DFT results

wurtzite GaN (P63mc), Mn on Ga's site next to a vacancy of N, net spin 5 μB at charge 0 and 4 μB at charge -1
functional: DD-r²SCAN
mass-weighted structural difference ΔQ = (Σ m$_i$ ΔR_i²)^½ between charge states 0 and -1: 2.82 amu^½ Å
peak atomic displacement for the 0/-1 charge-state pair: 0.21 Å

monoclinic HfO$_2$, pair made of a strontium-for-hafnium substitution and a lithium interstitial defect ($\mathrm{Sr_{Hf}}$–$\mathrm{Li_{i}}$), μ$_{tot}$(q = +2) = 1 μB, μ$_{tot}$(q = +1) = 0 μB
functional: DD-r²SCAN
mass-weighted structural difference ΔQ = (Σ m$_i$ ΔR_i²)^½ between charge states +2 and +1: 3.41 amu^½ Å
peak atomic displacement for the +2/+1 charge-state pair: 0.27 Å

monoclinic ZrO$_2$ (P2$_1$/c), technetium-for-zirconium substitution ($\mathrm{Tc_{Zr}}$), μ$_{tot}$(q = -2) = 1 μB, μ$_{tot}$(q = -3) = 2 μB
functional: HISS
remark: the spin is unsure; one charge is never the lowest (negative U)
mass-weighted structural difference ΔQ = (Σ m$_i$ ΔR_i²)^½ between charge states -2 and -3: 9.61 amu^½ Å
peak atomic displacement for the -2/-3 charge-state pair: 0.91 Å

α-Al2O3 (R-3c), C on Al's site next to a vacancy of O, net spin 0 μB at charge +3 and 1 μB at charge +2, in a metastable form at charge +2
functional: DD-r²SCAN
remark: it has rearranged away from the named sites; one charge is never the lowest (negative U); an unsure charge correction
mass-weighted structural difference ΔQ = (Σ m$_i$ ΔR_i²)^½ between charge states +3 and +2: 1.88 amu^½ Å
peak atomic displacement for the +3/+2 charge-state pair: 0.23 Å

near-interface V_As in a pseudomorphic In$_{0.5}$Ga$_{0.5}$P/GaAs(001) heterostructure, interface 1, 4.9 Å into GaAs, 4×Ga coordination
functional: DFT-HSE06
remark: one site in one model; this method missed its lab check; includes rebonding
mass-weighted atomic displacement on charge capture or emission, ΔQ (+1/-1): 16.4 amu^½ Å

rutile TiO2 (P42/mnm), Os on Ti's site, net spin 2 μB at charge +2 and 3 μB at charge +1
functional: HISS
remark: depends on the cell's size
mass-weighted structural difference ΔQ = (Σ m$_i$ ΔR_i²)^½ between charge states +2 and +1: 1.73 amu^½ Å
peak atomic displacement for the +2/+1 charge-state pair: 0.09 Å

hexagonal La2O3 (P-3m1), Cr on La's site, net spin 1 μB at charge +4 and 0 μB at charge +3
functional: DFT-HSE06
remark: an unsure charge correction
mass-weighted structural difference ΔQ = (Σ m$_i$ ΔR_i²)^½ between charge states +4 and +3: 3.54 amu^½ Å
peak atomic displacement for the +4/+3 charge-state pair: 0.27 Å

diamond (C), substitutional yttrium ($\mathrm{Y_{C}}$), μ$_{tot}$(q = 0) = 1 μB, μ$_{tot}$(q = -1) = 0 μB
functional: DFT-r2SCAN
mass-weighted structural difference ΔQ = (Σ m$_i$ ΔR_i²)^½ between charge states 0 and -1: 2.83 amu^½ Å
peak atomic displacement for the 0/-1 charge-state pair: 0.27 Å

In interstitial near the amorphous HfO$_2$/amorphous In$_3$GaZn$_2$O$_8$ interface, 1.0 Å into the amorphous HfO2 from interface 1, bonded to 4 O at charge +3, bonded to 1 In + 3 O at charge +1
functional: DFT-HSE06
remark: one site in one model; includes a wider rearrangement of the stack; not converged with the cell's size; this method missed its lab check; includes rebonding
mass-weighted atomic displacement on charge capture or emission, ΔQ (+3/+1): 18.3 amu^½ Å

bixbyite In$_2$O$_3$ (Ia$\bar{3}$), osmium-for-indium substitution ($\mathrm{Os_{In}}$), In site in a shell of 6 O, mean radius 2.19 Å, charge states +3 and +2 with net moments of 2 μB and 3 μB respectively, the +2 state being metastable
functional: DFT-HSE06
mass-weighted structural difference ΔQ = (Σ m$_i$ ΔR_i²)^½ between charge states +3 and +2: 2.51 amu^½ Å
peak atomic displacement for the +3/+2 charge-state pair: 0.15 Å

interstitial H atom near the interface of a HfSiO$_4$ layer on Si(001), 7.6 Å inside a-HfSiO$_4$, from interface 2, the lower Si(001)/a-HfSiO$_4$ interface, bonded to 1 O in the +1 charge state and to 1 Si in the -1 state
functional: DFT-HSE06
remark: one site in one model; this method missed its lab check; includes rebonding
mass-weighted atomic displacement on charge capture or emission, ΔQ (+1/-1): 16.6 amu^½ Å

sinoite (Si$_2$N$_2$O), bismuth-for-silicon substitution ($\mathrm{Bi_{Si}}$), μ$_{tot}$(q = 0) = 1 μB, μ$_{tot}$(q = -1) = 0 μB
functional: DD-r²SCAN
mass-weighted structural difference ΔQ = (Σ m$_i$ ΔR_i²)^½ between charge states 0 and -1: 4.71 amu^½ Å
peak atomic displacement for the 0/-1 charge-state pair: 0.47 Å

substitutional nitrogen (N_O) near the interface in an amorphous Al$_2$O$_3$-on-InGaZn$_4$O$_7$ stack, both layers amorphous, within a-InGaZn$_4$O$_7$, 2.2 Å beyond interface 1, first shell of 4 Zn
functional: DFT-HSE06
remark: one site in one model; includes a wider rearrangement of the stack; this method missed its lab check; includes rebonding
mass-weighted atomic displacement on charge capture or emission, ΔQ (+4/0): 31.3 amu^½ Å

Si, carbon interstitial defect ($\mathrm{C_{i}}$), μ$_{tot}$(q = +1) = 1 μB, μ$_{tot}$(q = 0) = 0 μB
functional: DFT-r2SCAN
mass-weighted structural difference ΔQ = (Σ m$_i$ ΔR_i²)^½ between charge states +1 and 0: 0.81 amu^½ Å
peak atomic displacement for the +1/0 charge-state pair: 0.07 Å

HfZrO$_4$ (Pc), iron-for-hafnium substitution ($\mathrm{Fe_{Hf}}$), μ$_{tot}$(q = +1) = 5 μB, μ$_{tot}$(q = 0) = 6 μB
functional: DD-r²SCAN
remark: the same atoms are lower as another defect; the spin is unsure
mass-weighted structural difference ΔQ = (Σ m$_i$ ΔR_i²)^½ between charge states +1 and 0: 2.75 amu^½ Å
peak atomic displacement for the +1/0 charge-state pair: 0.22 Å

an O vacancy near the interface of SiO2 on Ge(001), 2.8 Å into the amorphous SiO2 from interface 2, at a site bonded to 2 Si
functional: DFT-HSE06
remark: one site in one model; one charge is only metastable; not converged with the cell's size; this method missed its lab check
mass-weighted atomic displacement on charge capture or emission, ΔQ (+2/+1): 4.4 amu^½ Å

a C vacancy near the interface of SiO2 on 4H-SiC(11-20), 6.9 Å into the 4H-SiC from interface 1, at a site bonded to 4 Si
functional: DFT-HSE06
remark: one site in one model; this method missed its lab check; includes rebonding
mass-weighted atomic displacement on charge capture or emission, ΔQ (0/-2): 6.5 amu^½ Å

interstitial H in the near-interface region of the HfO$_2$/In-terminated InAs(001) system, 2.1 Å into the InAs from interface 1, the upper cation-terminated (001) face of InAs against HfO2, bonded to 1 As at charge +1, bonded to 1 In at charge -1
functional: DFT-HSE06
remark: one site in one model; one charge is only metastable; this method missed its lab check; includes rebonding
mass-weighted atomic displacement on charge capture or emission, ΔQ (0/-1): 14.4 amu^½ Å

beta-Si$_3$N$_4$ (P6$_3$/m), pair made of a boron-for-silicon substitution and a carbon-for-silicon substitution ($\mathrm{B_{Si}}$–$\mathrm{C_{Si}}$), spin magnetic moments of 2 and 1 μB in charge states +1 and 0, respectively, metastable in charge state +1
functional: DFT-r2SCAN
remark: one charge would lose its carrier to a band
mass-weighted structural difference ΔQ = (Σ m$_i$ ΔR_i²)^½ between charge states +1 and 0: 1.08 amu^½ Å
peak atomic displacement for the +1/0 charge-state pair: 0.14 Å

InP, rhodium-for-indium substitution ($\mathrm{Rh_{In}}$), μ$_{tot}$(q = +1) = 1 μB, μ$_{tot}$(q = 0) = 2 μB
functional: DFT-HSE06
remark: the spin is unsure
mass-weighted structural difference ΔQ = (Σ m$_i$ ΔR_i²)^½ between charge states +1 and 0: 2.56 amu^½ Å
peak atomic displacement for the +1/0 charge-state pair: 0.13 Å

alpha-quartz SiO2 (P3221), B on Si's site next to Ge on Si's site, net spin 1 μB at charge -2 and 0 μB at charge -3, in a metastable form at charge -3
functional: DFT-HSE06
remark: one charge is never the lowest (negative U); the pair isn't bound at some charges; an unsure charge correction
mass-weighted structural difference ΔQ = (Σ m$_i$ ΔR_i²)^½ between charge states -2 and -3: 4.60 amu^½ Å
peak atomic displacement for the -2/-3 charge-state pair: 0.72 Å

O vacancy near the amorphous Y$_2$O$_3$/amorphous SiO$_2$ interface, within a-SiO$_2$, 3.0 Å beyond interface 1, first shell of 2 Si
functional: DFT-HSE06
remark: one site in one model; a metastable level; a nearby site is lower; a lower state of another sort isn't counted; includes a wider rearrangement of the stack; not converged with the cell's size; this method missed its lab check; includes rebonding
mass-weighted atomic displacement on charge capture or emission, ΔQ (+2/+1): 21.2 amu^½ Å

InGaZnO4 (P2/m), Zn on Ga's site next to a vacancy of Ga, with its cations ordered, net spin 1 μB at charge -1 and 0 μB at charge -2
functional: DD-r²SCAN
remark: one charge is never the lowest (negative U); the spin is unsure; the pair isn't bound at some charges
mass-weighted structural difference ΔQ = (Σ m$_i$ ΔR_i²)^½ between charge states -1 and -2: 6.40 amu^½ Å
peak atomic displacement for the -1/-2 charge-state pair: 0.64 Å

antiferrodistortive SrTiO$_3$, vanadium-for-titanium substitution, μ$_{tot}$(q = 0) = 1 μB, μ$_{tot}$(q = -1) = 2 μB
functional: HISS
remark: depends on the cell's size; may include a distortion of the host itself
mass-weighted structural difference ΔQ = (Σ m$_i$ ΔR_i²)^½ between charge states 0 and -1: 2.69 amu^½ Å
peak atomic displacement for the 0/-1 charge-state pair: 0.24 Å